Relaxed structures from a DFT study of one F atom on free-standing graphene with a trivacancy

They can include metastable forms, forms that only their symmetry keeps from distorting, and reference structures, such as a clean host or a free molecule. Many lattices were held, and may come from another functional. Learned potentials proposed many of the starting structures, and made any amorphous part.

A sheet (69 C and 1 F atoms), relaxed in r2SCAN+rVV10:
70
Lattice="14.7365 0 0 -7.3683 12.7622 0 0 0 14" pbc="T T F"
C 7.366 0.117 6.538
C -1.23 6.475 6.548
C 1.226 6.475 6.548
C -1.225 7.896 6.524
C 1.226 7.896 6.524
C -3.7 7.954 6.546
C 3.698 7.953 6.548
C -2.451 8.614 6.525
C -0.001 8.605 6.514
C 2.449 8.613 6.526
C -2.431 10.03 6.519
C -0.001 10.034 6.509
C 2.431 10.029 6.52
C -3.625 10.735 6.536
C -1.213 10.746 6.514
C 1.211 10.746 6.515
C 3.624 10.735 6.539
C -1.225 12.163 6.531
C 1.223 12.165 6.532
C 4.905 0.104 6.556
C 9.826 0.106 6.556
C 4.899 1.518 6.58
C 7.367 1.544 6.558
C 9.834 1.518 6.579
C 3.637 2.156 6.622
C 11.093 2.158 6.622
C 6.132 2.25 6.573
C 8.598 2.251 6.572
C -1.236 3.632 6.643
C 1.234 3.631 6.641
C 3.669 3.618 6.61
C 11.064 3.621 6.609
C 6.14 3.677 6.587
C 8.593 3.678 6.586
C -0.002 4.335 6.624
C -2.462 4.352 6.593
C 2.457 4.352 6.592
C 4.901 4.372 6.593
C 7.366 4.406 6.587
C 9.83 4.373 6.592
C -2.468 5.783 6.561
C -0.001 5.761 6.568
C 2.467 5.782 6.561
C 4.924 5.824 6.581
C 9.811 5.824 6.58
C 7.367 5.853 6.589
C -3.697 6.521 6.561
C 3.693 6.52 6.562
C 6.153 6.584 6.584
C 8.58 6.586 6.583
C 6.169 8.059 6.58
C 8.566 8.059 6.579
C -4.926 8.717 6.56
C 4.922 8.715 6.561
C 7.367 8.877 6.586
C -4.903 10.148 6.56
C 4.904 10.147 6.562
C 7.369 10.507 6.598
C -5.974 11.108 6.597
C 5.978 11.096 6.597
C -3.68 12.137 6.559
C 3.676 12.139 6.561
C -4.994 12.642 6.62
C 4.984 12.65 6.622
C 2.387 1.36 6.687
C 12.344 1.366 6.689
C -1.231 2.204 6.782
C 1.227 2.202 6.779
C -0.001 1.621 7.009
F -0.003 0.368 7.491
